Simulation summary

formula & space group & method & result \\
\hline
Ag$_3$Mg$_2$RuO$_6$ & C2/m, No. 12 & r²SCAN & 4d orbital population per Ag atom (occupied states) 9.9; Ag 4d-band center vs. VBM (occupied states) -2.76 eV; 4d orbital population per Ru atom (occupied states) 5.6; Ru 4d-band center vs. VBM (occupied states) -4.48 eV; 2p orbital population per O atom (occupied states) 5.1; O 2p-band center vs. VBM (occupied states) -3.29 eV \\
V$_5$Si$_4$ & P4$_1$2$_1$2, No. 92 & r²SCAN & formation energy per atom -0.51 eV atom⁻¹ \\
Tl2S5 & P212121 & r2SCAN+rVV10 & K/μ 2.51; longitudinal acoustic velocity 2.40 km/s; S-wave velocity V$_S$ 1.22 km/s; Debye velocity 1.37 km/s; θ$_{Debye}$ 138 K; amorphous limit of the lattice thermal conductivity 0.31 W/mK \\
SrMo$_4$O$_{12}$ & Im$\bar{3}$m, No. 229 & r2SCAN+U & μ_0M_s 0.026 T; spin polarization at E$_F$ 5 % \\
K$_2$CaUS$_4$ & P2/m, No. 10 & HSE06 & theoretical energy band gap 2.41 eV \\
WRh$_3$Zn$_2$ & P4/mmm, No. 123 & r²SCAN & G 101 GPa; E 264 GPa; Poisson ratio 0.31; ρ$_{calc}$ 12.5 g/cm3; bulk modulus −V(∂P/∂V) 226 GPa; elastic anisotropy (universal index) 1.0 \\
Ca2AuP & R-3m & r2SCAN+rVV10 shifted to the HSE06 gap & refractive index in the long-wavelength limit 3.22; electronic contribution to the dielectric constant 10.4; refractive index at 589 nm 3.68; Δn(λ → ∞) 0.561; birefringence at a wavelength of 589 nm 0.048; lowest photon energy with direct absorption coefficient α$_{dir}$ ≥ 1 μm⁻¹ 0.99 eV \\
TlSnVBr$_6$ & P312, No. 149 & r2SCAN+U+rVV10 & electron density-of-states effective mass 6.9 m0; effective DOS N$_c$ (T = 300 K) 4.6e+20 cm^-3; energy offset of the next same-spin conduction band 2.19 eV; effective hole mass 11 m0; hole density-of-states effective mass 12 m0; N$_V$ (300 K) 1e+21 cm^-3 \\
SnSeS & C2/m, No. 12 & r2SCAN+rVV10 & electron effective mass along b 0.26 m0; electron mass 20° off the c-axis 0.40 m0; conduction-band effective mass 20° off the bc-plane normal 0.55 m0 \\
Ca$_2$Mg$_2$Al$_{15}$ & R$\bar{3}$m, No. 166 & r²SCAN & colour parameter L* 92; a* 0.00; CIELAB b* -1; CIELAB chroma C* 1 \\
SrTa$_2$Ir$_2$ & I4/mmm, No. 139 & r²SCAN & reflectivity for light of wavelength 450 nm 44 %; reflectivity for light of wavelength 550 nm 41 %; reflectivity for light of wavelength 633 nm 42 %; reflectivity for light of wavelength 650 nm 42 % \\
Ca$_2$Au$_5$Ga$_4$ & Fmmm, No. 69 & r²SCAN & resistivity–mean free path product along the worst axis 22.0 ×10⁻¹⁶ Ω m² \\